Simulation summary

## monoclinic hafnium dioxide, carbon–yttrium defect pair (C_O–Y_Hf)
HSE06 results
remark: C_O–Y_Hf(+5) has rearranged away from the named sites; C_O–Y_Hf(+5) may not be converged; the host may rearrange around C_O(+6); C_O(+6) may not be converged
binding energy (positive if they attract) (C_O(+6) + Y_Hf(-1) → C_O–Y_Hf(+5)): 1.55 eV

## 3C-carborundum, carbon–vacancy defect pair (C_Si–V_Si)
HSE06 results
remark: C_Si–v_Si(+1) can rearrange into a lower defect; C_Si–v_Si can rearrange into a lower defect; v_Si(+1) can rearrange into a lower defect; v_Si can rearrange into a lower defect
binding energy (positive if they attract) (C_Si(0) + v_Si(+1) → C_Si–v_Si(+1)): 0.83 eV

## monoclinic zirconium oxide, calcium–calcium defect pair (Ca_Zr–Ca_Zr)
r²SCAN results
remark: the host may rearrange around Ca_Zr–Ca_Zr(0); the host may rearrange around Ca_Zr(0)
binding energy (positive if they attract) (Ca_Zr(0) + Ca_Zr(0) → Ca_Zr–Ca_Zr(0)): 0.33 eV

## alpha-quartz SiO2 [P3221], N on O's site next to S on O's site
HSE06 results
remark: the host may rearrange around N_O–S_O(+3); N_O–S_O(+3) may not be converged; S_O(+2) may not be converged; the host may rearrange around S_O(+2)
binding energy (positive if they attract) (Fermi level at the valence band's top): 1.73 eV